DFT results

Compound & Symmetry & System & Theory & Remark & Result \\
\hline
Mg_Hf in the TiN(001)/m-HfO₂(010)/TiN(001) stack with 3.7 excess O per nm² & - & distance to the outermost electrode plane 3.2 Å, interface 1, in HfO₂ (monoclinic), coordination 6 O, sheet density 9.4×10¹³ cm⁻² & r²SCAN & one site in one model; only its sign was checked against measurements & electron barrier shift (positive for an increase in effective work function) 0.21 eV \\
NH₂/NH-terminated β-Si₃N₄(0001) (6.0/6.0 per nm²) after swapping 0.7 NH₂ per nm² for F & - & reaction NH2(surface) + 1/2 F2(g) → F(surface) + 1/2 N2(g) + H2(g), 1.50 nm² supercell & HSE06//r²SCAN+rVV10 & not checked against measurements & average reaction energy from zero to this coverage -2.85 eV \\
a-InGaZnO₄ (low density, 5.24 g/cc) & - & O atom (bonded to 3 In; to 4 In without the defect; 3.17 Å from the defect) at interstitial H (charge -1; as a hydroxyl; nearest metals Ga at 2.5 Å, Zn at 2.5 Å, In at 2.7 Å, Zn at 3.0 Å and In at 3.1 Å) & HSE06 on r²SCAN geometries & such values missed their lab check; a learned potential made the glass; it may ionize in a larger cell; metals trap two of the electrons, and in HSE06 such forms are almost never as stable as charge +1; includes a lasting rearrangement of the glass & ¹⁷O NMR quadrupolar coupling parameter C_Q 5.60 MHz \\
CH₂CCHC(ads) → CH₂CCC(ads) + H(ads) on NiSi(111) with mixed Ni/Si termination & - & - & optB88-vdW//rev-vdW-DF2 & not checked against measurements & reaction energy at infinite separation of the adsorbed species -0.20 eV \\
Si–C scission (cluster: Si(OSiH₃)₃-CH₃, model for: low-k OSG, etchant: aq. HF₂⁻) & - & plus 3 explicit H2O, etchant conc. 1 M, proceeding associatively & r²SCAN-D4/SMD//B3LYP-D4 & this method missed its lab check; the change with temperature is unreliable & log10 of the Eyring rate constant per bond (s⁻¹) at 80 °C and 1 M etchant -10.4 \\
the product complex of the gas-phase reaction NH3 + SiF(OSiH3)3 → HF + Si(NH2)(OSiH3)3 & - & singlet; second reactant: a molecular model of a fluoride; surface modeled: silica & ωB97X-D3(BJ) & - & molar entropy at 298 K and 1 bar referenced to the isolated reactants -138.7 J/(mol K); Hirshfeld charge of the first reactant fragment 0.15 e \\
tetragonal Hf₀.₅Zr₀.₅O₂:In,Ta (P42/nmc, 3.12% In and 3.12% Ta relative to all cations) & - & zero pressure, one Hf₁₅Zr₁₅InTaO₆₄ SQS & r²SCAN+rVV10 & - & effective coordination number of tantalum 5.0; mean bond distance of Ta to its bonded neighbours 1.969 Å; effective coordination number of oxygen 3.2; mean bond distance of O to its bonded neighbours 2.137 Å \\
non-crystalline HfO₂ carrying 6.7 OH per nm² of surface & - & C atom (in C11H24HfN3; bonded to H, 2 C and Hf; one of 5 alike) of reacted HfCp(NMe2)3 (split into C9H17HfN2 (on O) and C2H7N (with H from the slab, with no bond to the surface)), 0.84 nm⁻² coverage & r²SCAN ΔSCF on r²SCAN+rVV10 geometries & its lab check passed, but had no case like this; one small patch, and a learned potential made the glass; other products may be lower & binding energy Eb of the carbon 1s level with respect to the vacuum level of the surface without adsorbates (calibrated to one measured line) 288.27 eV \\
gaseous B(CF3)Cl2 & - & name: dichloro(trifluoromethyl)borane & PBE0-D3(BJ)//ωB97X-D3(BJ) & - & vertical ionization energy 11.89 eV; adiabatic ionisation potential (AIP) 10.99 eV \\
clean GaN(0001)-2×2 with Ga adatoms & - & band of the symmetric stretch of H bonded to two Ga (mixed with the antisymmetric stretch of H bonded to two Ga; one mode per cell) at the reacting site after the step H2(g) → H* + H* (at an adatom and the nearest rest atom (bare Ga and bare Ga)), 1.0 nm² surface cell & rev-vdW-DF2 & the product may have lower forms & harmonic frequency ω 941 cm-1 \\
gas-phase dissociation Rh(C5Me5)(CO)2 → Rh(C5Me5)(CO) + CO & - & - & B2GP-PLYP-D3(BJ)//ωB97X-D3(BJ) & not checked against measurements; a ground state's spin is unsure & bond dissociation energy at 0 K 2.49 eV \\
substitutional H at the Ti site 1.0 Å below the Si-terminated C54-TiSi₂(111) surface & - & axes a < b < c, H sits at the side of the vacancy, whose formation is included & BEEF-vdW on rescaled rev-vdW-DF2 geometries & the same calculation in rev-vdW-DF2 missed its lab check on pure metals; the clean surface is partly reconstructed & substitution energy (H taken from gaseous ½ H2, Ti returned to solid Ti) 2.45 eV; segregation energy relative to the equivalent site 4.7 Å below the surface (negative if this site is favored) -1.68 eV \\
3C-SiC & F-43m & interstitial Ti & r²SCAN with HSE06 band edges & a lower state may be missing & maximum stable charge state, q_max 4 e; lower end of the stable charge-state range 0.00 e \\
H-capped silicon (100)-(2×1) surface, one H on each atom of the dimers & - & reaction Si-H* + AcOH → Si-OAc* + H2 (AcOH = acetic acid), in-plane cell area 1.18 nm², pressure of the gas 10 Pa & transition-state theory on r²SCAN+rVV10 & this method missed its lab check on sticking probabilities & log10 of net reaction events per site per second at 150 °C, disregarding competing reactions -8.1; log10 of net reaction events per site per second at 250 °C, disregarding competing reactions -6.5; log10 of net reaction events per site per second at 350 °C, disregarding competing reactions -5.4; log10 of net reaction events per site per second at 450 °C, disregarding competing reactions -4.6 \\
atomic O adsorbed on hydroxylated anatase TiO2(001), with 4.7 terminal OH per nm² & - & coverage 0.78 per nm² & rev-vdW-DF2//r²SCAN+rVV10 & not checked against measurements; the real surface's reconstruction is left out; a bond of the surface opens & adsorption energy, negative when adsorption is favourable -2.36 eV; adsorption energy E_ads, with ½ E(O₂) as the adsorbate reference 0.72 eV \\
CH₃O(ads) on IrSi(011) (b < a < c setting) with outermost Si layer & - & - & r²SCAN+rVV10//rev-vdW-DF2 & the same calculation in rev-vdW-DF2 missed its lab check & ΔEf (vs. CH₄(g), H₂O(g), H₂(g)) -0.28 eV \\